Calculated properties

Na₂Ra [I4/mmm] by r²SCAN -> heat of formation 0.02 eV per atom
Hg3In2Se6 [P31m] by optB86b-vdW -> heat of formation -0.29 eV per atom